First-principles data

When an O atom (bonded to 2 In and 1 Ga; 3.63 Å from the defect) at an O vacancy with one H 2.5 Å away (charge -1; as H on metal; the missing O was bonded to 2 In, 1 Ga and 1 Zn; the metals nearest to the vacant site are In at 1.6 Å, Ga at 1.7 Å, Zn at 2.3 Å, In at 2.6 Å and In at 3.5 Å) in amorphous In-Ga-Zn oxide (In:Ga:Zn = 2:3:1) is calculated with r²SCAN (remark: such values missed their lab check; a learned potential made the glass; metals trap two of the electrons, and in HSE06 such forms are almost never as stable as charge +1), the nuclear quadrupole coupling constant C_Q of ¹⁷O is 5.61 MHz and the quadrupole asymmetry parameter η is 0.46. We ran TASK on a vacancy on the Ga site near the interface of Al2SiO5 and GaN (0001) (6.1 Å into GaN from interface 1, Ga-face GaN (0001) / Al2SiO5, 4-fold N coordination) (remark: one site in one model; the same calculation in HSE06 missed its lab check) and found that its effective correlation energy U_eff at charge state -1 is 0.41 eV and its effective correlation energy U_eff at charge state -2 is 0.43 eV. We ran HSE06 on r2SCAN geometries on an O atom (bonded to 1 Ga and 2 Zn; to 1 Ga and 3 Zn without the defect; 2.70 Å from the defect) at an O vacancy holding two H (charge 0; as two H on metals; the missing O was bonded to 2 Ga and 1 Zn; nearest metals Ga at 1.8 Å, Zn at 2.0 Å, Ga at 2.8 Å, Zn at 3.2 Å and Zn at 3.3 Å) in Ga-Zn-O in the amorphous phase (Ga:Zn at. ratio 1:5) (remark: such values missed their lab check; a learned potential made the glass; includes a lasting rearrangement of the glass) and found that its nuclear quadrupole coupling constant C_Q of ¹⁷O is 4.46 MHz. We ran r2SCAN+rVV10 on the etch step (*O)3Si(OH) + HF(g) → (*O)3SiF + H2O(g) (HF replacing OH) on amorphous SiO2 with 1.4 free OH per nm² (at the Si that starts bonded to O at 1.62, O at 1.64, O at 1.64 and O at 1.66 Å, whose 1.62 Å bond breaks, 1.45 nm² cell) (remark: one patch of a glass that a learned potential made; one site of one small amorphous model; other bonds change too; the surface is metastable, as it has a lower form) and found that its zero-point contribution to the activation barrier measured from the adsorbed reactant is -0.05 eV.